Within DFT-PBEsol, BiCa2O6Sb (space group C2/m) is found to have a bulk modulus of 136 GPa. Within DFT-PBEsol, At6K2Te (space group I4/m) is found to have a bulk modulus of 15 GPa. Within DFT-PBEsol, P2Rh5Y2 (space group P4/mmm) is found to have a bulk modulus of 169 GPa. O8SiSn2Zn2 (space group C2/m) was studied in MACE-MPA-0 (machine-learned potential), where its bulk modulus equals 69 GPa. AgSe8Y5 (space group I-4) was studied in PET-MAD-S 1.6 (machine-learned potential), where its bulk modulus equals 54 GPa. Au6BBi2 (space group Fm-3m) (on the lattice of Pd6BBi2) was studied in DFT-PBEsol, where its bulk modulus equals 268 GPa. AgBi4CuIn2 (space group P3m1) was studied in PET-OMat-S (machine-learned potential), where its bulk modulus equals 44 GPa. Cu4InMg3 (space group I4/mmm) was studied in DFT-PBEsol, where its bulk modulus equals 85 GPa. Mg2O6ScTa (space group R3) was studied in MACE-MPA-0 (machine-learned potential), where its bulk modulus equals 157 GPa. Within rVV10, C5H10N2Se2 (space group C2/c) is found to have a bulk modulus of 15 GPa. Within EAM (force field), Pt3Co5Pd2 (space group P3m1) is found to have a bulk modulus of 221 GPa. Within PET-OMat-S (machine-learned potential), NiPt4Al5 (space group P3m1) is found to have a bulk modulus of 135 GPa.